{"formula": "a-InGaZnO4 cooled at a rate of 3 × 10¹² K/s", "case": "O atom (bonded to 2 In and 2 Ga; 3.92 Å from the defect) at interstitial H (charge -1; as a hydroxyl; nearest metals Ga at 2.4 Å, In at 2.5 Å, In at 2.8 Å, In at 3.2 Å and Zn at 3.3 Å)", "xc": "r2SCAN", "remark": "such values missed their lab check; a learned potential made the glass; it may ionize in a larger cell; metals trap two of the electrons, and in HSE06 such forms are almost never as stable as charge +1; includes a lasting rearrangement of the glass; the sign means little, as η is near 1", "C_Q(¹⁷O) [MHz]": 2.09, "quadrupolar asymmetry parameter η_Q": 0.99}